| compound | case | functional | remark | result |
|---|---|---|---|---|
| pristine TiN(100) | reaction [C4H7O]* + Mo(CO)6 → [C4H7O]Mo(CO)5* + CO at a full inhibitor layer of butanal (bound by butanal → C4H7O* + ½ H2; 5.6 per nm²), less one molecule per cell,, 1.78 nm² supercell, gas pressure 10 Pa | transition-state theory on optB88-vdW//r²SCAN+rVV10 | not checked against measurements; an unconfirmed saddle; with estimated vibrations | Arrhenius activation energy of the reaction from the adsorbed state (250 °C) 1.98 eV; log10 of the rate constant of the reaction from the adsorbed state in s⁻¹ (250 °C) -8.5; log10 of the reverse rate constant in s⁻¹ (250 °C) 11.0; log10 of the reaction probability per collision (250 °C) -19.6 |
| bare Cu(111) | bis(ethylcyclopentadienyl)ruthenium adsorbed on a full inhibitor layer of butanoic acid (bound by nPrCOOH → C4H7O2* + ½ H2; 6.1 per nm²), 1.48 nm² cell | transition-state theory on optB88-vdW//r²SCAN+rVV10 | not checked against measurements; with estimated vibrations | log10 of the rate constant of molecular desorption in s⁻¹ (150 °C) 11.6; log10 of the rate constant of molecular desorption in s⁻¹ (250 °C) 12.9 |
| Si(100)-(2×1), with one NH2 and one H on each dimer, and every NH2 on the same side of the row | tetrakis(dimethylamido)hafnium adsorbed on a full inhibitor layer of butanethiol (bound by BuSH + NH2* → C4H9S* + NH3; 3.4 per nm²), less one molecule per cell,, 1.18 nm² cell | r²SCAN+rVV10 | not checked against measurements | molecular adsorption energy (negative if bound) -0.85 eV |
| amorphous Si3N4 with 4.3 NH2 and 4.3 NH per nm², carrying the product of Ru(PhEt)(Et-chd) → Ru(PhEt)* + Et-chd | reaction Ru(PhEt)* + H2 → Ru(PhEt)(H2) (which leaves the surface, with the co-reactant's H-H bond parted), 1.16 nm² cell, gas at 10 Pa | transition-state theory on r²SCAN+rVV10 | not checked against measurements; a higher saddle may lie on the way; a lower path may exist; a spin crossing wasn't calculated; an upper limit; includes a rearrangement of the surface; its edge-sharing tetrahedra may be unusually reactive; its electronic state is in doubt; one patch of a glass that a learned potential made; the precursor's own reaction is doubtful; the reference surface relaxed to a lower form; the slab has a lower form; the surface rearranged as it relaxed | Arrhenius activation energy of the reaction from the adsorbed state (250 °C) 0.54 eV; log10 of the prefactor of the reaction from the adsorbed state in s⁻¹ (250 °C) 10.8; log10 of the rate constant of the reaction from the adsorbed state in s⁻¹ (250 °C) 5.6 |
| aminated m-HfO2(001) slab carrying bridge-bonded NH2 (3.8 nm⁻²) and bridge-bonded OH (3.8 nm⁻²) | reaction N-H* + MoO2Cl2 → N-MoO2Cl* + HCl at a full inhibitor layer of aniline (bound by aniline + NH2* → C6H6N* + NH3; 3.8 per nm²), less one molecule per cell,, A = 1.06 nm² per cell | ωB97M-V//r²SCAN+rVV10 | not checked against measurements; an unconfirmed saddle; the slab has a lower form | transition-state energy (relative to the separated reactants) -0.91 eV; activation barrier (from the adsorbed state) 0.83 eV; shift of the transition-state energy by the inhibitor (inhibited less uninhibited surface, each at its best site) -0.06 eV |
| Ru(10-10) (clean surface) | reaction Hf(NMe2)4 → C8H23HfN4* + H* (by C-H scission; Hf(NMe2)4 = tetrakis(dimethylamido)hafnium) at a full inhibitor layer of (dimethylamino)trimethylsilane (bound by SiMe3(NMe2) → SiC5H14N* + ½ H2; 2.2 per nm²), 0.92 nm² supercell, gas pressure 10 Pa | transition-state theory on rev-vdW-DF2//r²SCAN+rVV10 | not checked against measurements; assumes that the H is carried off; crowded by its periodic images; its electronic state is in doubt; r2SCAN+rVV10's magnetism here may be an artefact; with estimated vibrations | log10 of the net rate per site in s⁻¹, ignoring competing reactions (150 °C) -5.3; log10 of the net rate per site in s⁻¹, ignoring competing reactions (250 °C) -5.6; log10 of the net rate per site in s⁻¹, ignoring competing reactions (350 °C) -5.8 |
| OH-terminated amorphous SiO2 (4.1 OH nm⁻²) | dicarbonyl(cyclopentadienyl)cobalt adsorbed on a full inhibitor layer of bis(dimethylamino)dimethylsilane (bound by SiMe2(NMe2)2 + H* → SiC4H12N* + C2H7N; 2.1 per nm²), A = 1.45 nm² per cell | HSE06-D3(BJ)//r²SCAN+rVV10 | not checked against measurements; one patch of a glass that a learned potential made; the slab has a lower form | molecular adsorption energy (negative if bound) -0.66 eV |
| Mo(110) (clean surface) | reaction MoCl5 → MoCl4* + Cl* at a full inhibitor layer of 1,3-diisopropylimidazol-2-ylidene (bound by IiPr → C9H15N2* + ½ H2; 2.0 per nm²), 1.54 nm² supercell, gas pressure 10 Pa | transition-state theory on rev-vdW-DF2//r²SCAN+rVV10 | not checked against measurements; each molecule is taken to wait as the bound ion; from a constrained structure, not a true saddle; the adsorbed precursor is ionized, so this holds only at about one per cell; the product can fall back, so it assumes a further step that takes 1 s; the reference layer relaxed to a lower form; with estimated vibrations | log10 of the net rate per site in s⁻¹, ignoring competing reactions (250 °C) -2.2; log10 of the net rate per site in s⁻¹, ignoring competing reactions (400 °C) -2.0; log10 of the net rate per site in s⁻¹, ignoring competing reactions (550 °C) -2.4 |
| (110)-oriented W with a (2×1) superstructure of O in threefold hollows (one O per two surface W atoms) | MoCl5 adsorbed on a full inhibitor layer of butanethiol (bound by BuSH → C4H9S* + ½ H2; 5.3 per nm²), A = 1.70 nm² per cell | transition-state theory on optB88-vdW//r²SCAN+rVV10 | not checked against measurements; each molecule is taken to wait as the bound ion; the adsorbed precursor is ionized, so this holds only at about one per cell; with estimated vibrations | Arrhenius activation energy of molecular desorption (400 °C) 1.23 eV; log10 of the rate constant of molecular desorption in s⁻¹ (250 °C) 5.0; log10 of the rate constant of molecular desorption in s⁻¹ (400 °C) 7.7; log10 of the rate constant of molecular desorption in s⁻¹ (550 °C) 9.3 |
| amorphous MoO3 with 4.1 OH per nm² (a model of molybdenum's native oxide), carrying the product of Ru(dmbd)(CO)3 → Ru(dmbd)(CO)2* + CO | reaction Ru(dmbd)(CO)2* + H2 → Ru(dmbd)(CO)(H2)* + CO, A = 1.46 nm² per cell | rev-vdW-DF2//r²SCAN+rVV10 | not checked against measurements; from a constrained structure, not a true saddle; its electronic state is in doubt; one patch of a glass that a learned potential made; the precursor's own reaction is doubtful | activation barrier (from the adsorbed state) 1.09 eV; transition-state energy (relative to the separated reactants) 1.24 eV |
| bare noncrystalline Al2O3 | reaction Ru(tmm)(CO)3 → Ru(tmm)(CO)2* + CO (Ru(tmm)(CO)3 = tricarbonyl(trimethylenemethane)ruthenium) at a full inhibitor layer of aniline (bound by aniline → C6H6N* + H*; 2.7 per nm²), 1.11 nm² supercell, gas pressure 10 Pa | transition-state theory on HSE06-D3(BJ)//r²SCAN+rVV10 | not checked against measurements; an unconfirmed saddle; one patch of a glass that a learned potential made; with estimated vibrations | log10 of the net rate per site in s⁻¹, ignoring competing reactions (150 °C) -20.5; log10 of the net rate per site in s⁻¹, ignoring competing reactions (250 °C) -16.5; log10 of the net rate per site in s⁻¹, ignoring competing reactions (350 °C) -13.7 |
| fully H-covered 4H-SiC(0001) with one adatom on each top Si site | reaction Si-H* + Hf(MeCp)2Me(OMe) → Si-OMe* + HfH(MeCp)2Me (Hf(MeCp)2Me(OMe) = methoxo(methyl)bis(methylcyclopentadienyl)hafnium), 0.98 nm² supercell, gas pressure 10 Pa | transition-state theory on r²SCAN+rVV10 | this method missed its lab check on sticking probabilities; a lower path may exist; on the hexagonally stacked one of this polytype's two terraces; with estimated vibrations | log10 of the net rate per site in s⁻¹, ignoring competing reactions (150 °C) -30.2; log10 of the net rate per site in s⁻¹, ignoring competing reactions (250 °C) -25.5; log10 of the net rate per site in s⁻¹, ignoring competing reactions (350 °C) -22.2; log10 of the net rate per site in s⁻¹, ignoring competing reactions (450 °C) -19.8 |
| disordered RuO2 layer on Ru(0001), with 3.8 OH per nm² (a model of ruthenium's native oxide), carrying the product of O-H* + MoO2Br2 → O-MoO2Br* + HBr | reaction MoO2Br* + H2 → MoHO2* + HBr, 1.57 nm² supercell, gas pressure 10 Pa | transition-state theory on optB88-vdW//r²SCAN+rVV10 | not checked against measurements; its electronic state is in doubt; one patch of a glass that a learned potential made | log10 of the net rate per site in s⁻¹, ignoring competing reactions (150 °C) -13.6; log10 of the net rate per site in s⁻¹, ignoring competing reactions (250 °C) -10.6; log10 of the net rate per site in s⁻¹, ignoring competing reactions (350 °C) -8.5; log10 of the net rate per site in s⁻¹, ignoring competing reactions (450 °C) -7.0 |
| 2×1 reconstruction of the Si0.5Ge0.5 (100) surface terminated with one chlorine per dimerized atom | reaction PH2(tBu) → PH(tBu)* + H* (PH2(tBu) = (tert-butyl)phosphine), 1.22 nm² supercell, gas pressure 10 Pa | transition-state theory on r²SCAN+rVV10 | this method missed its lab check on sticking probabilities; a lower, reacted state exists; one random arrangement of the alloy; with estimated vibrations | log10 of the prefactor of the reaction from the adsorbed state in s⁻¹ (250 °C) 13.4; log10 of the rate constant of the reaction from the adsorbed state in s⁻¹ (250 °C) 3.3 |
| bare TaN(100) (cubic, distorted) | (dimethylamino)trimethylsilane adsorbed, A = 1.54 nm² per cell | transition-state theory on r²SCAN+rVV10 | not checked against measurements; a structure isn't fully relaxed; the ideal slab's distortion is peculiar to this cell | Arrhenius activation energy of molecular desorption (250 °C) 1.34 eV; log10 of the prefactor of molecular desorption in s⁻¹ (250 °C) 19.9; log10 of the rate constant of molecular desorption in s⁻¹ (150 °C) 4.0; log10 of the rate constant of molecular desorption in s⁻¹ (250 °C) 7.0; log10 of the rate constant of molecular desorption in s⁻¹ (350 °C) 9.1; log10 of the rate constant of molecular desorption in s⁻¹ (450 °C) 10.5 |